Calculated properties

| compound | symmetry | theory | result |
|---|---|---|---|
| MgHf2WOs4 | P4/mmm | a learned potential, on a structure that the potential relaxed and DFT didn't | V_MLIP (MLIP-relaxed geometry, not DFT-relaxed) 15.86 Å³ per atom; energy of formation ΔEf from a machine-learned interatomic potential at the geometry optimized with that potential rather than DFT -0.296 eV/atom; ML-potential decomposition energy (negative if stable, structure relaxed by the potential and not by DFT) 83 meV/atom |
| SrZn2As2 | P-3m1 | r2SCAN+rVV10 | volume 22.1 Å³ per atom |